DFT results

| Compound | Case | Method | Remark | Initial-state O 1s binding-energy shift (relative to its element's mean in the defect-free film) [eV] | Initial-state O 1s binding-energy shift (relative to the same atom without the defect) [eV] |
|---|---|---|---|---|---|
| In-Ga-Zn oxide (amorphous, 2:3:1 metal atomic ratio) | O atom (neighbours Zn at 1.93 Å (which has 4 O), In at 2.10 Å (5 O), In at 2.16 Å (5 O); 2.26 Å from the defect) at an O vacancy holding one H (charge +1; as H on metal; the missing O was bonded to 2 In and 1 Ga; nearest metals Ga at 1.9 Å, In at 1.9 Å, In at 2.5 Å, Ga at 2.9 Å and Zn at 3.0 Å) | DFT-r2SCAN | not checked against measurements; a learned potential made the glass; without the cell's charged background, about 0.2 eV higher per unit of positive charge; with the core hole its sign may differ | 0.57 | 0.94 |
| In-Ga-Zn oxide (amorphous, 4:1:1 metal atomic ratio) | O atom (bonded to 2 In and 1 Ga; 3.00 Å from the defect) at an O vacancy (charge 0; the missing O was bonded to 3 In and 1 Zn; nearest metals In at 1.9 Å, In at 2.2 Å, Zn at 2.5 Å, In at 2.6 Å and Ga at 3.2 Å) | DFT-r2SCAN | not checked against measurements; a learned potential made the glass; with the core hole its sign may differ | -0.32 | -0.08 |
| amorphous ternary oxide containing indium and zinc in a mole ratio of 1 to 5 | O atom (bonded to 4 Zn; 3.84 Å from the defect) at interstitial H (charge -1; as a hydroxyl; nearest metals Zn at 2.5 Å, Zn at 2.5 Å, Zn at 2.6 Å, Zn at 2.7 Å and In at 2.9 Å) | DFT-r2SCAN | not checked against measurements; a learned potential made the glass; it may ionize in a larger cell; metals trap two of the electrons, and in HSE06 such forms are almost never as stable as charge +1; includes a lasting rearrangement of the glass; without the cell's charged background, about 0.2 eV higher per unit of positive charge; with the core hole its sign may differ | 0.50 | 0.42 |
| amorphous In-Ga-Zn oxide (In:Ga:Zn = 3:2:1) | O atom (bonded to 4 In; 3.54 Å from the defect) at interstitial H (charge +1; as a hydroxyl; nearest metals Ga at 2.5 Å, In at 2.7 Å, Zn at 2.8 Å, Ga at 3.1 Å and In at 3.1 Å) | DFT-r2SCAN | not checked against measurements; a learned potential made the glass; includes a lasting rearrangement of the glass; without the cell's charged background, about 0.2 eV higher per unit of positive charge; with the core hole its sign may differ | 0.22 | -0.06 |
| amorphous In-Ga oxide (In:Ga = 1:1) | O atom (bonded to 1 In and 2 Ga; 3.28 Å from the defect) at interstitial H (charge -1; as a hydroxyl; nearest metals Ga at 2.3 Å, Ga at 2.6 Å, In at 2.6 Å, In at 2.9 Å and Ga at 3.1 Å) | DFT-r2SCAN | not checked against measurements; a learned potential made the glass; metals trap two of the electrons, and in HSE06 such forms are almost never as stable as charge +1; includes a lasting rearrangement of the glass; without the cell's charged background, about 0.2 eV higher per unit of positive charge; with the core hole its sign may differ | 0.68 | 0.02 |
| amorphous ternary oxide containing indium and gallium in a mole ratio of 1 to 5 | O atom (bonded to 3 Ga; 3.65 Å from the defect) at an O vacancy (charge +2; the missing O was bonded to 1 In and 2 Ga; nearest metals Ga at 2.1 Å, Ga at 2.3 Å, In at 2.4 Å, Ga at 3.1 Å and Ga at 3.2 Å) | DFT-r2SCAN | not checked against measurements; a learned potential made the glass; includes a lasting rearrangement of the glass; without the cell's charged background, about 0.2 eV higher per unit of positive charge; with the core hole its sign may differ | 0.67 | 0.04 |
| In-Ga-Zn oxide (amorphous, 10:1:1 metal atomic ratio) | O atom (neighbours In at 2.05 Å (which has 5 O), In at 2.07 Å (6 O), In at 2.13 Å (6 O); 3.35 Å from the defect) at an O vacancy holding one H (charge +1; as H on metal; the missing O was bonded to 2 In and 1 Ga; nearest metals Ga at 2.0 Å, In at 2.3 Å, In at 2.7 Å, Zn at 3.7 Å and Ga at 3.8 Å) | DFT-r2SCAN | not checked against measurements; a learned potential made the glass; without the cell's charged background, about 0.2 eV higher per unit of positive charge; with the core hole its sign may differ | -0.10 | 0.51 |
| amorphous ternary oxide containing indium and zinc in a mole ratio of 2 to 1 | O atom (bonded to 2 In and 2 Zn; 3.17 Å from the defect) at interstitial H (charge -1; as a hydroxyl; nearest metals Zn at 2.4 Å, Zn at 2.5 Å, In at 2.7 Å, In at 2.8 Å and In at 3.0 Å) | DFT-r2SCAN | not checked against measurements; a learned potential made the glass; metals trap two of the electrons, and in HSE06 such forms are almost never as stable as charge +1; includes a lasting rearrangement of the glass; without the cell's charged background, about 0.2 eV higher per unit of positive charge; with the core hole its sign may differ | -0.28 | -0.41 |
| amorphous Ga-Zn oxide (Ga:Zn = 2:1) | O atom (neighbours Ga at 1.85 Å (which has 5 O), Zn at 1.89 Å (4 O), Ga at 1.97 Å (4 O); 2.52 Å from the defect) at an O vacancy holding one H (charge +1; as H on metal; the missing O was bonded to 2 Ga and 1 Zn; nearest metals Ga at 1.6 Å, Zn at 1.9 Å, Ga at 2.1 Å, Zn at 3.4 Å and Zn at 3.7 Å) | DFT-r2SCAN | not checked against measurements; a learned potential made the glass; without the cell's charged background, about 0.2 eV higher per unit of positive charge; with the core hole its sign may differ | -0.71 | -0.40 |
| amorphous ternary oxide containing gallium and zinc in a mole ratio of 1 to 1 | O atom (bonded to 1 Ga and 2 Zn; 2.89 Å from the defect) at an O vacancy with one H 2.2 Å away (charge -1; as H on metal; the missing O was bonded to 2 Ga and 2 Zn; the metals nearest to the vacant site are Ga at 1.4 Å, Ga at 1.6 Å, Zn at 2.1 Å, Zn at 2.6 Å and Zn at 2.7 Å) | DFT-r2SCAN | not checked against measurements; a learned potential made the glass; metals trap two of the electrons; without the cell's charged background, about 0.2 eV higher per unit of positive charge; with the core hole its sign may differ | -0.50 | -0.09 |
| amorphous ternary oxide containing indium and gallium in a mole ratio of 3 to 1 | O atom (of a hydroxyl; neighbours Ga at 2.05 Å (which has 5 O), In at 2.20 Å (6 O), In at 2.47 Å (5 O); H at 1.000 Å; 1.0 Å from the defect) at interstitial H (charge +1; as a hydroxyl; nearest metals Ga at 2.4 Å, In at 2.6 Å, In at 2.7 Å, In at 2.9 Å and In at 3.1 Å) | DFT-r2SCAN | not checked against measurements; a learned potential made the glass; without the cell's charged background, about 0.2 eV higher per unit of positive charge; with the core hole its sign may differ | 0.61 | 0.79 |
| amorphous In-Ga-Zn oxide (In:Ga:Zn = 1:4:1) | O atom (bonded to 2 Ga and 1 Zn; 3.29 Å from the defect) at interstitial H (charge -1; as H on metal; nearest metals Zn at 1.6 Å, Ga at 1.8 Å, Ga at 2.4 Å, Ga at 2.8 Å and Ga at 2.9 Å) | DFT-r2SCAN | not checked against measurements; a learned potential made the glass; usually not the lowest form at this charge; includes a lasting rearrangement of the glass; without the cell's charged background, about 0.2 eV higher per unit of positive charge; with the core hole its sign may differ | -0.09 | -0.16 |
| amorphous In-Ga oxide (In:Ga = 2:1) | O atom (bonded to 3 In; 2.75 Å from the defect) at an O vacancy holding two H (charge 0; as two H on metals; the missing O was bonded to 2 In and 1 Ga; nearest metals Ga at 1.9 Å, In at 2.0 Å, In at 2.1 Å, In at 3.4 Å and In at 3.8 Å) | DFT-r2SCAN | not checked against measurements; a learned potential made the glass; the structure isn't a minimum in HSE06; includes a lasting rearrangement of the glass; with the core hole its sign may differ | -0.21 | 0.03 |
| In-Ga-Zn oxide (amorphous, 1:1:4 metal atomic ratio) | O atom (bonded to 1 In and 3 Zn; 3.54 Å from the defect) at an O vacancy (charge +2; the missing O was bonded to 1 Ga and 3 Zn; nearest metals Ga at 1.8 Å, Zn at 2.0 Å, Zn at 2.3 Å, Zn at 2.5 Å and Ga at 2.9 Å) | DFT-r2SCAN | not checked against measurements; a learned potential made the glass; without the cell's charged background, about 0.2 eV higher per unit of positive charge; with the core hole its sign may differ | 0.21 | -0.04 |
| am-Ga2O3 | O atom (neighbours Ga at 1.84 Å (which has 4 O), Ga at 1.85 Å (4 O), Ga at 2.11 Å (6 O); 3.77 Å from the defect) at an O vacancy (charge +2; the missing O was bonded to 3 Ga; nearest metals Ga at 1.6 Å, Ga at 2.5 Å, Ga at 2.7 Å, Ga at 3.2 Å and Ga at 3.3 Å) | DFT-r2SCAN | not checked against measurements; a learned potential made the glass; without the cell's charged background, about 0.2 eV higher per unit of positive charge; with the core hole its sign may differ | 0.17 | 0.92 |
| amorphous ternary oxide containing indium and zinc in a mole ratio of 1 to 2 | O atom (bonded to 1 In and 2 Zn; 3.57 Å from the defect) at an O vacancy (charge 0; the missing O was bonded to 2 In and 2 Zn; nearest metals In at 1.8 Å, Zn at 1.8 Å, Zn at 2.5 Å, In at 2.7 Å and Zn at 3.1 Å) | DFT-r2SCAN | not checked against measurements; a learned potential made the glass; with the core hole its sign may differ | -0.24 | -0.23 |
| In-Ga-Zn oxide (amorphous, 1:3:2 metal atomic ratio) | O atom (bonded to 2 In and 2 Ga; to 2 In and 1 Ga without the defect; 3.13 Å from the defect) at interstitial H (charge +1; as a hydroxyl; nearest metals Zn at 2.3 Å, In at 2.6 Å, Ga at 2.8 Å, Zn at 2.9 Å and Ga at 2.9 Å) | DFT-r2SCAN | not checked against measurements; a learned potential made the glass; includes a lasting rearrangement of the glass; without the cell's charged background, about 0.2 eV higher per unit of positive charge; with the core hole its sign may differ | 0.04 | -0.16 |
| amorphous ternary oxide containing gallium and zinc in a mole ratio of 5 to 1 | O atom (bonded to 3 Ga; 2.78 Å from the defect) at an O vacancy (charge 0; the missing O was bonded to 3 Ga; nearest metals Ga at 1.5 Å, Ga at 1.8 Å, Ga at 2.4 Å, Zn at 3.2 Å and Ga at 3.5 Å) | DFT-r2SCAN | not checked against measurements; a learned potential made the glass; with the core hole its sign may differ | 0.34 | -0.24 |
| a-InGaZnO4 obtained at a quenching rate of 3 K ps⁻¹ | O atom (bonded to 2 In and 2 Ga; 2.77 Å from the defect) at interstitial H (charge -1; as a hydroxyl; nearest metals Zn at 2.5 Å, In at 2.6 Å, In at 2.7 Å, In at 2.7 Å and In at 2.7 Å) | DFT-r2SCAN | not checked against measurements; a learned potential made the glass; metals trap two of the electrons, and in HSE06 such forms are almost never as stable as charge +1; includes a lasting rearrangement of the glass; without the cell's charged background, about 0.2 eV higher per unit of positive charge; with the core hole its sign may differ | -0.25 | -0.06 |
| amorphous ternary oxide containing indium and gallium in a mole ratio of 1 to 2 | O atom (bonded to 1 In and 2 Ga; 1.80 Å from the defect) at interstitial H (charge +1; as a hydroxyl; nearest metals Ga at 2.4 Å, Ga at 2.5 Å, In at 2.5 Å, Ga at 2.6 Å and In at 2.8 Å) | DFT-r2SCAN | not checked against measurements; a learned potential made the glass; without the cell's charged background, about 0.2 eV higher per unit of positive charge; with the core hole its sign may differ | 0.17 | 0.41 |
| amorphous ternary oxide containing indium and zinc in a mole ratio of 1 to 1 | O atom (bonded to 1 In and 2 Zn; 1.91 Å from the defect) at interstitial H (charge -1; as a hydroxyl; nearest metals Zn at 2.5 Å, Zn at 2.5 Å, In at 2.6 Å, In at 2.9 Å and In at 3.1 Å) | DFT-r2SCAN | not checked against measurements; a learned potential made the glass; it may ionize in a larger cell; metals trap two of the electrons, and in HSE06 such forms are almost never as stable as charge +1; includes a lasting rearrangement of the glass; without the cell's charged background, about 0.2 eV higher per unit of positive charge; with the core hole its sign may differ | -0.09 | 0.05 |
| amorphous ternary oxide containing indium and zinc in a mole ratio of 1 to 3 | O atom (bonded to 4 Zn; 2.85 Å from the defect) at interstitial H (charge +1; as a hydroxyl; nearest metals Zn at 2.3 Å, In at 2.5 Å, In at 2.5 Å, In at 2.7 Å and In at 2.8 Å) | DFT-r2SCAN | not checked against measurements; a learned potential made the glass; without the cell's charged background, about 0.2 eV higher per unit of positive charge; with the core hole its sign may differ | 0.12 | 0.04 |
| amorphous In-Ga-Zn oxide (In:Ga:Zn = 5:1:6) | O atom (bonded to 2 In and 2 Zn; 3.27 Å from the defect) at interstitial H (charge -1; as a hydroxyl; nearest metals Zn at 2.6 Å, In at 2.7 Å, Ga at 2.8 Å, Zn at 2.8 Å and In at 2.8 Å) | DFT-r2SCAN | not checked against measurements; a learned potential made the glass; it may ionize in a larger cell; metals trap two of the electrons, and in HSE06 such forms are almost never as stable as charge +1; without the cell's charged background, about 0.2 eV higher per unit of positive charge; with the core hole its sign may differ | -0.34 | 0.01 |
| amorphous In-Ga-Zn oxide (In:Ga:Zn = 1:3:6) | O atom (bonded to 1 In, 1 Ga and 2 Zn; 2.79 Å from the defect) at interstitial H (charge -1; as H on metal; nearest metals Zn at 1.6 Å, Zn at 1.8 Å, Ga at 2.5 Å, Zn at 3.1 Å and In at 3.2 Å) | DFT-r2SCAN | not checked against measurements; a learned potential made the glass; usually not the lowest form at this charge; without the cell's charged background, about 0.2 eV higher per unit of positive charge; with the core hole its sign may differ | 0.10 | -0.02 |